1. Rb2SeCl3I3 (R3m, no. 160), at 2 GPa: DFT-PBEsol (remark: doubtful) electron effective mass 0.30 m₀
2. GaAlBP3 (P3m1, no. 156): DFT (r2SCAN) electron effective mass 0.44 m₀
3. BaSrTi2O6 (P4/mmm), +0.5% uniaxial strain along [001]: DFT-PBEsol electron effective mass 0.56 m₀
4. AsNbO4 (Pna21), +2.4% uniaxial strain along [001], other dimensions held: GLLB-SC electron effective mass 2.43 m₀
5. tin hafnium oxide SnHfO4 (P-421m, no. 113): r2SCAN+rVV10 electron effective mass 0.42 m₀
6. intermetallic Ba3Sn2 (P43212, no. 96), uniaxially strained by -1.5% along [001], zero transverse strain: DFT (LDA) (remark: doubtful: the k-points may have missed a band edge, or a crossing of bands) electron effective mass 1.02 m₀
7. baddeleyite-type titania (P21/c, no. 14): optB88-vdW electron effective mass 2.00 m₀; vs measured: TiO2 (anatase, I41/amd): electron mass 1 m_e (single crystal)
8. indium aluminum oxide InAlO3 (R-3, no. 148): DFT-PBE electron effective mass 0.26 m₀
9. gold copper iodide AuCu2I3 (P3m1, no. 156), uniaxial strain ε = -1.2% along [11-20]: PBE+D4 electron effective mass 0.10 m₀
10. sodium sulphate-V, +1.5% isotropic strain within the (001) plane: DFT-PBEsol electron effective mass 0.53 m₀
11. defect chalcopyrite zinc thiogallate (I-4, no. 82), +1% isotropic strain within the (001) plane: DFT-PBEsol electron effective mass 0.21 m₀
12. scandium aluminum oxide ScAl3O6 (R3, no. 146): DFT (r2SCAN) electron effective mass 2.62 m₀
13. indium scandium oxide InScO3 (P63/mmc, no. 194): DFT-PBEsol electron effective mass 0.30 m₀
14. GeSi5C5Sn (R3, no. 146), under biaxial strain of +2% in the (0001) plane, other dimensions fixed: DFT-PBEsol electron effective mass 0.34 m₀
15. strontium titanium tin oxide Sr3Ti2SnO9 (P4/mmm, no. 123), uniaxial strain ε = -0.8% along [001]: DFT-PBEsol electron effective mass 0.61 m₀
16. sodium thioantimonate (I-43m, no. 217), at 1 GPa: DFT-PBE (remark: doubtful) electron effective mass 0.80 m₀